{"formula": "slab model of the antipolar orthorhombic Pbca ZrO2 (211) surface (free-standing, 5 cation layers)", "case": "indexed in a 10.1 × 5.3 × 5.1 Å basis, double-sided HF adsorption, 3 per side per 91 Å² cell", "xc": "r2SCAN+rVV10", "remark": "not checked against measurements", "interlayer relaxation between cation layers 1 and 2 relative to the bulk (numbered from the surface, averaged over both faces) [%]": 0.1, "interlayer relaxation between cation layers 2 and 3 relative to the bulk (numbered from the surface, averaged over both faces) [%]": -0.1}